Calculated properties

Q: What does PBE+U give for ordered Hf0.25Ti0.75S2 in Cm, no. 8?
A: The electron effective mass m* is 0.94 mₑ.

Q: What does PBEsol give for Ga2AlLuO6 in Cm, no. 8?
A: The electron effective mass m* is 0.32 mₑ.

Task: estimate the PBEsol result for ordered PbHf0.5Ti0.5O3 in P4/mmm, no. 123 (remark: doubtful).
Answer: electron effective mass m* 0.73 mₑ

Q: What does r²SCAN give for ordered Mg0.375Cd0.375Zn0.25O in Pmm2, no. 25 ((001) in-plane biaxial strain of +1.5%)?
A: The electron effective mass m* is 0.23 mₑ.

Task: estimate the PBEsol result for GaAlSc2SiO8 in Cm, no. 8 ((010) in-plane biaxial strain of +2%).
Answer: electron effective mass m* 0.92 mₑ

Task: estimate the PBEsol result for InScN2 in P4/mmm.
Answer: electron effective mass m* 0.11 mₑ

Q: What does PBE+D3(BJ) give for Mo2SeTe3 in P3m1 (-2.25% biaxial strain in the (0001) plane)?
A: The electron effective mass m* is 0.41 mₑ.

Q: What does r²SCAN give for Sc3Si2N3O4 in I-4m2, no. 119?
A: The electron effective mass m* is 0.72 mₑ.

In the lab, TiO2 (anatase, I41/amd) shows an electron mass of 1 m_e (approximate).
Q: What does LDA give for rutile (TiO2) (remark: doubtful)?
A: The electron effective mass m* is 0.84 mₑ.

Task: estimate the LDA result for Sc5GaN6 in P-6m2, no. 187.
Answer: electron effective mass m* 0.49 mₑ

Task: estimate the PBEsol result for Al4Bi2O9 in Pbam, no. 55 (biaxially strained by -2.25% in the (001) plane, cell otherwise fixed).
Answer: electron effective mass m* 0.55 mₑ

Task: estimate the PBEsol result for Ge2SnN4 in P21/m.
Answer: electron effective mass m* 0.19 mₑ

Q: What does PBEsol give for AlIn2Cu3O6 in C2/m, no. 12 ((010) in-plane biaxial strain of +4.5%) (remark: doubtful: the gap is so narrow that the bands may be inverted)?
A: The electron effective mass m* is 0.45 mₑ.

Q: What does r²SCAN give for Sn2LaCsO6 in I-42m, no. 121?
A: The electron effective mass m* is 0.33 mₑ.

Task: estimate the r2SCAN+D4 result for ordered Cd0.6Zn0.4S0.6Se0.4 in Cm, no. 8.
Answer: electron effective mass m* 0.14 mₑ

Task: estimate the SCAN result for ScH2F in P4/mmm, no. 123.
Answer: electron effective mass m* 0.92 mₑ